With rSCAN, we obtain for corundum-type indium(III) sulfide a theoretical minimum direct energy gap of 1.212 eV. Experimentally, In2S3 (β, I41/amd) has a smallest direct gap of 2.03 eV (300 K, optical).